The reaction [C5H14NSi]* + HfCp(OMe)3 → OMe* + [C5H14NSi]Hf(C5H5)(OMe)2* (HfCp(OMe)3 = (cyclopentadienyl)trimethoxohafnium) at a full inhibitor layer of (dimethylamino)trimethylsilane (bound by SiMe3(NMe2) → SiC5H14N* + ½ H2; 2.0 per nm²) on bare W(110) (1.48 nm² cell, gas at 10 Pa) was studied in transition-state theory on rev-vdW-DF2//r2SCAN+rVV10 (remark: not checked against measurements; with estimated vibrations), where its log10 of the rate constant of the reaction from the adsorbed state in s⁻¹ (250 °C) equals -15.2. Within transition-state theory on HSE06-D3(BJ)//r2SCAN+rVV10, the reaction O-H* + HfCl4 → O-HfCl3* + HCl at a full inhibitor layer of ethanethiol (bound by EtSH + OH* → C2H5S* + H2O; 3.3 per nm²), less one molecule per cell, on amorphous HfO2 surface with an OH density of 6.7 nm⁻² (supercell area 1.19 nm², p_gas = 10 Pa) (remark: not checked against measurements; one patch of a glass that a learned potential made; with estimated vibrations) is found to have a log10 of the rate constant of the reaction from the adsorbed state in s⁻¹ (250 °C) of -2.6.